Computed values

crystal; symmetry; case; method; result
NiSi; #62; free-standing (100) slab, 1.79 nm thick,, 28-atomic-layer slab, Si-terminated on both sides, unrelaxed spacing of 0.87 Å to the subsurface Ni layer, T = 300 K, transport along [010], projected onto atomic spheres; r2SCAN; "relative contribution of atomic layer 13 from the top (silicon) to the ballistic conductance 1.0 %; relative contribution of atomic layer 14 from the top (nickel) to the ballistic conductance 4.5 %"
CoSi2; #225; free-standing (100) slab, 1.24 nm thick,, 9 atomic layers, Si-terminated on both sides, ordered N adlayer of 7.1 atoms/nm² on the top surface, T = 300 K, transport along [011], projected onto atomic spheres; r2SCAN; "relative contribution of atomic layer 6 from the top (cobalt) to the ballistic conductance 18.0 %; relative contribution of atomic layer 7 from the top (silicon) to the ballistic conductance 5.2 %; relative contribution of atomic layer 8 from the top (cobalt) to the ballistic conductance 27.4 %; relative contribution of atomic layer 9 from the top (silicon) to the ballistic conductance 14.1 %"